Calculated properties

According to GAM, TaNbS in P4mm (1 + 1 superlattice) (remark: doubtful: it includes the strain energy of another functional's geometry) has an E_form of -0.36 eV per atom.